stack of monoclinic ZrO2(010) between TiN(001) electrodes with 5.5 more O per nm², interface 2
functional: GGA-PBEsol
remark: one small model of the interface; the same calculation in HSE06 failed its lab check on electron barriers
hole injection barrier from the electrode Fermi level into the oxide valence band: 2.29 eV